Computed values

Within HSE06 on r2SCAN geometries, an In atom (bonded to 5 O and 1 H; to 6 O without the defect; 2.19 Å from the defect) at an O vacancy holding one H (charge -1; as H on metal; the missing O was bonded to 2 In, 1 Ga and 1 Zn; nearest metals In at 2.0 Å, In at 2.2 Å, Zn at 2.5 Å, Ga at 3.0 Å and Zn at 3.1 Å) in amorphous In-Ga-Zn oxide (In:Ga:Zn = 2:1:3) (remark: such values missed their lab check, which had only other elements; a learned potential made the glass; metals trap two of the electrons, and in HSE06 such forms are almost never as stable as charge +1) is found to have a nuclear quadrupole interaction constant C_Q(¹¹⁵In) of 225 MHz.